HSE06-D3(BJ)//r²SCAN+rVV10 gives the reaction O-H* + La(iPrCp)3 → O-La(iPrCp)2* + iPrCpH (first ligand exchange) on α-cristobalite SiO₂(101) slab with 4.9 single Si–OH groups per square nanometer of surface (simulation box cross-sectional area: 1.63 nm2) (remark: not checked against measurements) an adsorption energy before reaction (negative if bound) of -1.84 eV, a reaction energy (from the separated reactants to the separated products) of -0.56 eV, a reaction energy (from the separated reactants to the separated products, at the best site found) of -1.20 eV, a reaction energy (from the separated reactants to the adsorbed products, before desorption) of -1.70 eV and a desorption energy of the gaseous product of 1.14 eV.